Computed values

Q: What does PBE0-D3(BJ)//ωB97X-D3(BJ) give for the gas-phase ion-pair formation e⁻ + TaFCl4 → TaCl4⁺ + F⁻ + e⁻ (remark: not checked against measurements)?
A: The thermochemical threshold energy at 0 K is 9.15 eV.

Q: What does ωB97M-V//ωB97X-D3(BJ) give for the gas-phase ion-pair formation e⁻ + SiMe2(iBu) → SiMe(iBu)⁺ + CH3⁻ + e⁻ (remark: not checked against measurements)?
A: The thermochemical threshold energy at 0 K is 9.93 eV.